At the r2SCAN-D4//ωB97X-D3(BJ) level, the gas-phase dissociative electron attachment e⁻ + SiHMe2 → SiHMe⁻ + CH3 (remark: not checked against measurements) shows a thermochemical threshold energy at 0 K of 1.91 eV.

At the ωB97M-V//ωB97X-D3(BJ) level, the gas-phase dissociation Sn(iPr)(NMe2)3⁻ → Sn(NMe2)3⁻ + iPr (remark: not checked against measurements) shows a dissociation energy at 0 K of 0.12 eV.

At the DFT (PBEsol) level, a single Pd adatom on a pseudomorphic Pd bilayer on the Ru(0001) surface (remark: not checked against measurements; the added element's arrangement is assumed) shows a hopping diffusion barrier in the easiest direction of 0.114 eV.

According to PBE0-D3(BJ)//ωB97X-D3(BJ), the gas-phase reaction NH3 + SiCl(OSiH3)3 → HCl + Si(NH2)(OSiH3)3 (second reactant: a molecular model of a chloride; surface modeled: silica) (remark: not checked against measurements; the saddle lies below the separated products) has an activation enthalpy at 298 K (from separated reactants, singlet path) of 28.5 kJ/mol.

According to DFT-LDA, wurtzite AlN with Mg on 16.7% of the cation sites and Ti on 16.7% of the cation sites (stress-free, one quasi-random Al32Mg8Ti8N48 cell) has a longitudinal sound speed along c at open circuit of 9.12 km/s.

According to one-shot HSE06 on r2SCAN+rVV10 orbitals and geometries, a slab model of the orthorhombic Pca21 HfO2 (011) surface (free-standing, 8 cation layers) (polar axis c, with 1 × (3 O replaced by 2 N) on each face per 37 Å² cell) (remark: not checked against measurements; includes the effect of the field from its faces' net charge) has an excess energy per surface area (mean of both faces, relative to the crystal and free NH3 and H2O at 0 K) of 3.397 J/m² and an energy relative to the bulk monoclinic (P21/c) phase and free NH3 and H2O at 0 K of 1056.1 meV per cation.

According to RPBE on r2SCAN geometries, Pd on Al's site in RuAl (Pm-3m) (remark: not checked against measurements) has a solution energy (against bulk Pd and bulk Al) of 2.18 eV.

At the HSE06 on r2SCAN geometries (VASP) level, indium occupying the silicon site at a fault with the (4,1) stacking sequence on the (0001) plane of SiC (P63mc) (4H polytype, Zhdanov numbers counted towards the Si face, charge -1) (remark: not checked against measurements; uncertain by about 0.005 eV from the potential step across the fault) shows a segregation energy (on the site nearest the fault plane, negative if bound, from the bulk's hexagonal site, from the side of the polar fault on which the guest's energy is lower) of 0.023 eV and a segregation energy (on the lowest site near the fault, negative if bound, from the bulk's hexagonal site, from the side of the polar fault on which the guest's energy is lower) of -0.074 eV.